Calculated properties

| crystal | space group | case | method | result | experiment |
|---|---|---|---|---|---|
| ordered Ta1.5Nb1.5Ga2 | Amm2 | - | r2SCAN | density of states within about 0.2 eV of the Fermi energy 0.345 states/eV per atom | - |
| AgLuPF | R3m | - | PBE+D3(BJ) | electron effective mass m* 1.10 mₑ | - |
| ordered Al2S1.5Se1.5 | P2/m | uniaxial strain ε = +1.5% along [100] | HSE06@PBE | theoretical band-gap energy 1.2 eV | - |
| SbVBr8 | P2 | (010) plane strained biaxially by -4.5% | SevenNet-l3i5+D3(BJ) (machine-learned potential) | E(ε) − E(0) 7.937 meV/atom; direction-averaged in-plane stress σip (positive for tension) -0.963 GPa | - |
| In3BiO6 | R3 | - | HSE06@PBE | theoretical smallest direct gap 3.394 eV | - |
| marcasite FeS2 | Pnnm | (001) plane strained biaxially by -1% | PET-OMAD-S (machine-learned potential) | E(ε) − E(0) 3.012 meV/atom; direction-averaged in-plane stress σip (positive for tension) -3.745 GPa | - |
| B6P | R-3m | +2% biaxial strain in the (10-10) plane | PBEsol | lowest zone-center optical phonon frequency (negative if imaginary) 322.5 cm^-1; mean clamped-ion dielectric constant 7.645; long-wavelength index of refraction (isotropic average) 2.765 | unstrained B6P (R-3m): refractive index 2.8 (at 589 nm, in the basal plane, 300 K) |
| ReWNbS6 | - | two-dimensional crystal | PBEsol | theoretical smallest direct gap 1.375 eV | - |
| TiZrLaKO6 | P2/m | at p = 1.5 GPa | HSE06 | theoretical band-gap energy 3.6 eV | - |
| CdZn3STe3 | Pmm2 | - | PET-MAD-S 1.6 (machine-learned potential) | ΔHf -0.6 eV atom⁻¹ | - |
| Ni2Tm5B3 | R-3m | - | PBE | volume per atom 19 Å3/atom | - |
| SnSiGe2 | R3m | - | PET-MAD-S 1.6 (machine-learned potential) | ΔHf 0.1 eV atom⁻¹ | - |